Simulation summary

When the reaction HfCp2Me2 → C12H15Hf* + H* (by C-H scission; HfCp2Me2 = bis(cyclopentadienyl)dimethylhafnium) at a full inhibitor layer of butanethiol (bound by BuSH → C4H9S* + ½ H2; 5.7 per nm²) on clean Ru(0001) (surface cell area 1.57 nm², p = 10 Pa) is calculated with transition-state theory on r2SCAN+rVV10 (remark: not checked against measurements; from a constrained structure, not a true saddle; the inhibitors move aside, over an unknown barrier; with estimated vibrations), the Arrhenius activation energy of the reaction from the adsorbed state (250 °C) is 5.16 eV, the log10 of the prefactor of the reaction from the adsorbed state in s⁻¹ (250 °C) is 10.6, the log10 of the rate constant of the reaction from the adsorbed state in s⁻¹ (250 °C) is -39.2 and the log10 of the reaction probability per collision (250 °C) is -52.7.